Rb2Ag2TiSe4 [C222] | r2SCAN meta-GGA | lattice constant a: 6.200 Å | lattice constant b: 13.80 Å | lattice constant c: 6.159 Å | density: 4.730 g/cm³ | mean distance to the nearest neighbour: 2.723 Å | mean distance from Ag to its 4 nearest neighbours: 2.649 Å
Hf3MoGa2 [P2/m] | r2SCAN meta-GGA | lattice constant a: 4.504 Å | lattice constant b: 3.551 Å | lattice constant c: 7.152 Å | density: 11.79 g/cm³ | mean distance to the nearest neighbour: 2.822 Å | mean distance from Hf to its 14 nearest neighbours: 3.062 Å
BaYF5 [P4/mmm] | r2SCAN meta-GGA | lattice constant a: 3.859 Å | lattice constant c: 6.627 Å | density: 5.405 g/cm³ | mean distance to the nearest neighbour: 2.417 Å | shortest distance from F to its first shell of neighbours: 2.293 Å | longest distance from F to its first shell of neighbours: 2.834 Å
CuPb2As3 [Cc], under biaxial strain of +3% in the (010) plane | r2SCAN meta-GGA | lattice constant a: 7.638 Å | lattice constant b: 12.50 Å | lattice constant c: 7.611 Å | density: 6.839 g/cm³ | mean distance to the nearest neighbour: 2.520 Å | shortest distance from As to its first shell of neighbours: 2.386 Å